Calculated properties

1. Ge(110), with one H on each top Ge atom, etch step (*Ge)GeH3 + H(g) → *Ge• + GeH4(g) (H• breaking the last Ge-Ge back bond; once the site has reacted with 2 H2), 1.36 nm² cell: r2SCAN+rVV10 (remark: this method missed its lab check on barriers; no saddle was found; semilocal DFT tends to lower or remove radicals' barriers) activation barrier relative to the initial state 0.00 eV, maximum energy climb along the path through desorption, from any state to a later one 0.25 eV
2. amorphous SiO2 with 4.1 F per nm², etch step (*O)2SiF2 + COF2(g) → (*O)SiF3 + *OCOF (COF2 breaking the Si-O back bond; once the site has reacted with 1 HF), at the Si that starts bonded to F at 1.56, F at 1.57, O at 1.60 and O at 1.60 Å, whose 1.60 Å bond breaks, 1.45 nm² cell: HSE06-D3(BJ)//r2SCAN+rVV10 (remark: r2SCAN+rVV10 missed its lab check on barriers; one patch of a glass that a learned potential made; one site of one small amorphous model; the surface is metastable, as it has a lower form) forward barrier from the adsorbed state 2.12 eV, ΔE‡ measured from the separated reactants 1.78 eV, reverse barrier 2.29 eV, overall reaction barrier, taken as the greatest climb from any state to one after it 2.12 eV
3. β-phase Si3N4 (0001) surface functionalized with NH2 at 6.0 groups/nm² and NH at 6.0 groups/nm², etch step (*N)2(*NH)Si(SH) + HF(g) + H2O(g) → (*N)2(*NH)SiF + H2O(g) + H2S(g) (HF replacing SH, with H2O as the proton's relay), periodic slab with a lateral area of 1.50 nm²: HSE06-D3(BJ)//r2SCAN+rVV10 with a CCSD(T) cluster correction (remark: r2SCAN+rVV10 missed its lab check on barriers; a barrierless path may exist; a higher saddle may lie on the way) forward barrier from the adsorbed state 2.18 eV
4. adsorbate-free α-Al2O3(1-102), etch step CF3I(g) → CF3 (on 1 Al and 1 O) + I (on 2 Al) (CF3I breaking its C-I bond), periodic slab with a lateral area of 1.22 nm²: RPBE//r2SCAN+rVV10 (remark: not checked against measurements) forward barrier from the adsorbed state 1.91 eV, ΔE‡ measured from the separated reactants 2.11 eV, reverse barrier 2.85 eV, overall reaction barrier, taken as the greatest climb from any state to one after it 2.11 eV
5. Si(100)-(2×1):H (one H per dimer atom), reaction Si-H* + BEt3 → Si-BEt2* + C2H6 (ligand exchange on a hydrogen-ended surface), periodic cell with a 1.18 nm² cross section: rev-vdW-DF2//r2SCAN+rVV10 (remark: not checked against measurements) forward barrier from the adsorbed state 0.85 eV, E(TS) − E(separated reactants) 0.34 eV, E_a,rev (from adsorbed products) 0.87 eV, largest energy rise from any state to any later state along the reaction coordinate, including product desorption 0.85 eV